Calculated properties

| Compound | Space group | Functional | Result | observed |
|---|---|---|---|---|
| Cu5Pt3 | No. 99 | EAM (force field) | shear modulus (Hill average) 49.42 GPa; Young's modulus (Hill average) 134.2 GPa; elastic constant C11 196.4 GPa; elastic constant C12 132.4 GPa; elastic constant C13 142.0 GPa; elastic constant C33 187.5 GPa | - |
| Fr2H4Pd | No. 139 | PET-MAD-S 1.6 (machine-learned potential) | shear modulus (Hill average) 3.42 GPa; Young's modulus (Hill average) 9.28 GPa; elastic constant C11 12.17 GPa; elastic constant C12 9.90 GPa; elastic constant C13 7.18 GPa; elastic constant C33 27.58 GPa | - |
| Pt5W | No. 123 | MACE-MPA-0 (machine-learned potential) | shear modulus (Hill average) 71.84 GPa; Young's modulus (Hill average) 197.4 GPa; elastic constant C11 384.2 GPa; elastic constant C12 189.4 GPa; elastic constant C13 215.8 GPa; elastic constant C33 338.4 GPa | - |
| S | No. 20 | PET-OMAD-S+D3(BJ) (machine-learned potential) | shear modulus (Hill average) 10.85 GPa; Young's modulus (Hill average) 27.55 GPa; Poisson's ratio (Hill average) 0.270 | S (Fddd): Young's modulus 19.4 GPa; S (amorphous, glassy): shear modulus 2.1 GPa (273 K), Poisson's ratio 0.379 (273 K) |